Computed values

With CCSD(T)//ωB97X-D3(BJ), we obtain for gaseous As(NMe2)3 (name: tris(dimethylamino)arsine) (remark: not checked against measurements) a vertical ionization energy of 7.61 eV. Calculations on an extra Fe atom in fluorosilicate glass (SiOF) with 7% F (q = 0, average of the lowest-energy sites of the cells) with DFT-r2SCAN (remark: this method missed its lab check; the glass is a bond-switching model) yield a distance from Fe to its nearest atom of 1.79 Å. Calculations on He migration by the interstitial mechanism in NiAl (Pm-3m) (at the highest saddle for diffusion in three dimensions, He next to 2 Ni and 3 Al) with DFT-r2SCAN (remark: rough, from a coarse k-mesh) yield a relaxation volume of 9.9 Å³. Calculations on an O atom (bonded to 1 In, 1 Ga and 1 Zn; to 1 In, 2 Ga and 1 Zn without the defect; 3.93 Å from the defect) at interstitial H (charge +1; as a hydroxyl; nearest metals Ga at 2.4 Å, Zn at 2.6 Å, Ga at 2.7 Å, Ga at 2.9 Å and Zn at 3.0 Å) in amorphous In-Ga-Zn oxide (In:Ga:Zn = 1:3:2) with HSE06 on r²SCAN geometries (remark: such values missed their lab check; a learned potential made the glass) yield a quadrupole coupling C_Q of ¹⁷O of 3.11 MHz. Calculations on a shorted capacitor of wurtzite Al0.67Sc0.33N (0001) between Mo(110) electrodes (8 cation planes thick, ordered alloy with zigzag chains of the rarer cation, bcc Mo strained to fit the film, abrupt single-domain model, with Hf in place of all the outermost cations at its top interface) with RPBE on r²SCAN+rVV10 geometries (remark: not checked against measurements; such voltages were far off in lab checks, mostly with the wrong sign) yield a built-in voltage (top electron barrier minus bottom, at zero displacement field) of -0.17 V. With HSE06 on r²SCAN geometries, we obtain for an In atom (bonded to 4 O and 1 H; to 6 O without the defect; 2.01 Å from the defect) at an O vacancy with one H 4.4 Å away (charge +1; as H on metal; the missing O was bonded to 1 In and 2 Ga; the metals nearest to the vacant site are Ga at 2.1 Å, Ga at 2.5 Å, In at 2.7 Å, In at 3.1 Å and Ga at 3.2 Å) in In-Ga-O in the amorphous phase (In:Ga at. ratio 2:1) (remark: such values missed their lab check, which had only other elements; a learned potential made the glass; the sign means little, as η is near 1) a quadrupole coupling C_Q of ¹¹⁵In of 284 MHz. Calculations on MoO2* → MoO* + O* on Mo(110) precovered with 7.1 C/nm² (surface cell area 1.12 nm²) with harmonic transition-state theory on RPBE//rev-vdW-DF2 (remark: the surface itself rearranges; the layer rearranges into a higher form than its reference, and a lower one may exist; the layer rearranges into a lower form than its reference; the layer has a lower arrangement that the search missed; the search may have missed a lower arrangement of the layer; may include a further rebuilding of the surface) yield a log10 of the backward rate constant in s⁻¹ (300 °C, per site at unit coverages) of -2.3. Calculations on silver at an interstitial site (Ag_i) in wurtzite InN (P6_3mc) (with the chemical potential of silver at -0.19 eV with respect to the elemental reference phase) with r²SCAN with HSE06 band edges + a hydrogenic model with r²SCAN's band mass (remark: an unsure finite-size correction; a lower state may be missing; not checked against measurements) yield a formation energy with Fermi level at valence band top (charge 0) of 3.25 eV. Calculations on an O atom (bonded to 3 In and 1 Zn; 3.54 Å from the defect) at an O vacancy (charge +2; the missing O was bonded to 3 In; nearest metals In at 2.0 Å, In at 2.0 Å, In at 2.2 Å, In at 3.4 Å and In at 3.4 Å) in In-Zn-O in the amorphous phase (In:Zn at. ratio 2:1) with HSE06 on r²SCAN geometries (remark: such values missed their lab check; a learned potential made the glass) yield a quadrupole coupling C_Q of ¹⁷O of -3.30 MHz. Calculations on Sn-doped GaN (P63mc, 1.39% of N sites substituted, 6.1×10²⁰ cm⁻³) (without spin-orbit coupling, periodic arrangement of neutral dopant atoms, undoped bulk r2SCAN cell dimensions) with TASK on r²SCAN geometries (remark: not checked against measurements) yield a computed mean energy of the lowest minority-spin Sn p level in the gap (above the valence band edge) of 1.40 eV, a computed bottom of the lowest minority-spin Sn p level in the gap (above the valence band edge) of 1.37 eV, a computed top of the lowest minority-spin Sn p level in the gap (above the valence band edge) of 1.42 eV, a filling of the lowest minority-spin Sn p level in the gap of 100 % and a share on Sn of the lowest minority-spin Sn p level in the gap of 34 %. With PBEsol ΔSCF on r²SCAN+rVV10 geometries, we obtain for a C atom (in C2H5; bonded to 3 H and C) of the adsorbed product of the step ZnEt2 → ZnEt* + Et* on pristine copper (100) substrate (adsorbed at an areal density of 0.99/nm²) (remark: not checked against measurements; the product may have lower forms) a core-level C 1s binding-energy shift (relative to C bonded to 3 H and C in gaseous ZnEt2, after adding the adsorbate-free surface's work function) of -1.53 eV. Calculations on gaseous AlCl2(AsH3) (name: (arsine)dichloroaluminium) with binary-encounter-Bethe (BEB) theory on G0W0 levels//ωB97X-D3(BJ) (remark: not checked against measurements) yield an electron energy at the peak of the ionization cross section of 60 eV.